Calculated properties

MACE-MPA-0 (machine-learned potential) run on ordered Ta₀.₅Nb₀.₅C (space group P4/nmm) finished: average volume per atom = 11.3 Å3/atom
HISS run on Al₃Gd₂LaF₁₈ (space group Immm) finished: computed band gap = 10.45 eV
HSE06 run on BeO (space group P63/m) finished: computed Eg^dir = 8.363 eV [observed: BeO (P63mc): band gap = 10.5 eV (300 K, average over anisotropy)]
HISS run on Zn₅PdSc₂ (space group P2₁/m) finished: mean density of states in a window of roughly ±0.4 eV centred on EF = 0.337 states/eV per atom
HSE06 run on CdFrI₃ (space group C2/m) finished: average volume per atom = 52.0 Å3/atom
N12 run on (100) NiTaGe surface (space group Pnma), 6.2 Å thick layer finished: mean density of states in a window of roughly ±0.2 eV centred on EF = 1.055 states/eV per atom
HSE06 run on In₃SbTe₂ (space group P3̄m1) finished: computed band gap = 0.00 eV
PBEsol run on (010) CrNa₂F₄ surface (space group P2₁/c), 14.0 Å thick layer finished: maximum atom-resolved spin moment = 3.164 μB
vdW-DF3-opt1 run on Al₃Pd₅ (space group P6₃/mcm) finished: mean density of states in a window of roughly ±0.4 eV centred on EF = 0.330 states/eV per atom
rev-vdW-DF2 run on SnThK₂Se₄ (space group P2/m) finished: computed widest band gap in the vicinity of the Fermi level = 1.298 eV, computed ε(lowest unoccupied) − ε(highest occupied) = 1.298 eV
RS-DDH run on Nb₂TaK₃O₉ (space group Pm) finished: computed widest band gap in the vicinity of the Fermi level = 3.975 eV, computed ε(lowest unoccupied) − ε(highest occupied) = 3.975 eV
r²SCAN+D3(BJ)+SOC run on (010) NbTiZrN₃ surface (space group C2/c), 14.0 Å thick layer finished: mean density of states in a window of roughly ±0.2 eV centred on EF = 0.399 states/eV per atom
WC run on MAX-phase GaTa₂C finished: mean density of states in a window of roughly ±0.4 eV centred on EF = 0.342 states/eV per atom
SevenNet-0 (machine-learned potential) run on Ni₈LaCa₂Sr (space group R3m) finished: ΘD (elastic) = 268.9 K
PBEsol run on HInO2 (space group P213), neutral H vacancy, 64-atom cell finished: total spin magnetic moment of the cell = 1 μB, maximum atom-resolved spin moment = 0.481 μB
r2SCAN run on InPt₆W (space group P4/mmm), neutral W-on-In antisite, periodic cell with 32 atoms finished: mean density of states in a window of roughly ±0.4 eV centred on EF = 0.786 states/eV per atom
r2SCAN run on Nb₅Si₃ (space group Fmmm), Mn at the Si position (site 2 of 3), 1 in every 12 substituted finished: mean density of states in a window of roughly ±0.4 eV centred on EF = 0.399 states/eV per atom, spin polarization around the Fermi energy = -8.18 %, total spin magnetic moment of the cell = 3.877 μB, maximum atom-resolved spin moment = 3.253 μB
PBEsol run on (010) Sn₂Pt surface (space group P2₁/c), 9.9 Å thick layer finished: WF = 4.26 eV
r²SCAN+rVV10+SOC run on (101) Cu₅Au₄Pt surface (space group P4/mmm), 11.0 Å thick layer finished: WF = 4.97 eV
r²SCAN+D3(BJ)-ATM run on MoWS₃Se (space group P3̄m1), I at the Se position, 1 in every 6 substituted (remark: doubtful: the moment doesn't fit the electron count, so bands are partly filled on this k-mesh) finished: total spin magnetic moment of the cell = 0.625 μB, maximum atom-resolved spin moment = 0.136 μB
LDA run on (001) GaMoO₃ surface (space group C2/c), 7.8 Å thick layer (remark: not the ground state) finished: magnetic moment per atom = 0.27 μB/atom
r2SCAN run on InGaAs2 (space group R-3m) finished: mean density of states in a window of roughly ±0.2 eV centred on EF = 0.528 states/eV per atom, average vF = 7.597 10⁵ m/s
r²SCAN+SOC run on Al₄Ni₂IrRu (space group R3̄m) finished: mean density of states in a window of roughly ±0.4 eV centred on EF = 0.461 states/eV per atom
PET-OMat-S (machine-learned potential) run on GaRhHfMg (space group F4̄3m) finished: average volume per atom = 17.1 Å3/atom
r2SCAN run on Nb₆Mg₃O₁₁ (space group P3̄m1), Zn at the Mg position (4-fold site), 1 in every 6 substituted finished: unit cell dimension a = 6.046 Å, c-axis length = 7.469 Å, average distance from the dopant site to its 4 nearest neighbors = 1.987 Å, lattice volume change on a per-atom basis = -0.086 %
r2SCAN run on FeCr₃Nb₂ (space group R3̄m), Sc at the Nb position, 1 in every 8 substituted finished: substitution energy E_sub = 0.43 eV
HSE06 run on CdAg₂SiSSe₃ (space group Cm), Na at the Cd position, 1 in every 4 substituted finished: computed widest band gap in the vicinity of the Fermi level = 1.564 eV, computed ε(lowest unoccupied) − ε(highest occupied) = 0.000 eV
r2SCAN run on (100) PtSi surface (space group I4/mcm), 8.2 Å thick layer finished: average distance from each atom to its closest neighbor = 2.386 Å, slab thickness d between the centres of the outermost atoms = 7.028 Å, closest atom–atom distance = 2.377 Å
rev-vdW-DF2 run on Ca4N2BrI (space group R-3m), (11-20) surface, 7.4 Å film finished: computed Eg^dir = 1.181 eV
r²SCAN+SOC run on Ga₄Pd₃IrCa₂ (space group C222), Sn at the Ga position (site 1 of 3), 1 in every 12 substituted finished: mean density of states in a window of roughly ±0.4 eV centred on EF = 0.413 states/eV per atom
mBEEF run on TiZr₂N₂ (space group C2/m) finished: mean density of states in a window of roughly ±0.2 eV centred on EF = 0.389 states/eV per atom
LDA run on GaNi₂Mg₃ (space group Fd3̄m), neutral Ga vacancy, 24-atom cell, μi = μi(pure element) (remark: doubtful: it includes the strain energy of another functional's geometry) finished: ΔEf = 2.99 eV